Computed values

Calculations on thorium pyrophosphate in P1̄, #2 with r²SCAN yield a bulk modulus of 32 GPa.
Calculations on rubidium orthovanadate in Pnma, #62 with r²SCAN yield a bulk modulus of 35 GPa.